Computed values

Ge(111) with one Cl on each top Ge atom, etch step (*Ge)3GeCl + HCl(g) → (*Ge)2GeCl2 + *GeH (HCl breaking the Ge-Ge back bond), 1.25 nm² surface cell by ωB97M-V//r2SCAN+rVV10 (remark: r2SCAN+rVV10 missed its lab check on barriers) → activation barrier relative to the adsorbed state 2.83 eV, TS energy relative to separated reactants 2.69 eV, energy barrier for the back reaction 1.59 eV, maximum energy climb along the reaction path, from any state to a later one 2.83 eV
bare TiN(100) slab, (2,4-dimethylpentadienyl)(ethylcyclopentadienyl)ruthenium adsorbed on a full inhibitor layer of butanal (bound by butanal → C4H7O* + ½ H2; 5.6 per nm²), less one molecule per cell,, 1.78 nm² supercell by r2SCAN+rVV10 → minimum distance between hydrogen atoms of the molecule and hydrogen atoms of the inhibitors 2.15 Å, vertical position of the precursor's Ru atom relative to the topmost non-hydrogen atom of the unperturbed layer, positive above 1.0 Å, sum of the Bader net atomic charges over the adsorbed molecule 0.02 e
gas-phase ion-pair formation e⁻ + Al(MeCp)Me2 → Al(MeCp)Me⁺ + CH3⁻ + e⁻ by ωB97M-V//ωB97X-D3(BJ) (remark: not checked against measurements) → 0 K thermochemical threshold energy 8.16 eV
aqueous cleavage of the Zn-O bond of Zn(OH)(H2O)2-OZn(OH)(H2O)2 (a cluster model of an oxide of In, Ga, Zn or Sn, such as IGZO or ITO) by two HF, with 3 extra waters treated explicitly, 1 mol L⁻¹ preassembled etchant, metal first coordinates the incoming group by ωB97M-V/SMD//B3LYP-D4 (remark: this method missed its lab check; the metal has fewer neighbors than in many solids, so may react far more easily than its film; the metal may hold too few waters; ωB97M-V's barriers on metals are below measured ones; forms with a further bridge, which can be much lower, were left out) → Gibbs energy of activation at 25 °C taken as the largest increase from the reactants or any preceding minimum on or off the reaction path 32.7 kJ mol⁻¹, log10 k (Eyring, per bond, k in s⁻¹, 25 °C, 1 M preassociated etchant) 7.1